Formula & System & Theory & Remark & Conduction band minimum relative to the vacuum above (at 0.60 of the way from Γ to K) [eV] & Share of the conduction band minimum on layer 1 from the bottom [%] & Share of the conduction band minimum on layer 2 from the bottom [%] & Share of the conduction band minimum on layer 3 from the bottom [%] & Share of the conduction band minimum on layer 4 from the bottom [%] & Share of the conduction band minimum on layer 5 from the bottom [%] \\
\hline
5-layer stack of H-MoTe2 in AbA BcB AbA CaC AbA stacking & stacking sequence read from the bottom up, capital letters denote anions & r²SCAN+rVV10 & not checked against measurements & -3.991 & 4 & 11 & 30 & 42 & 14 \\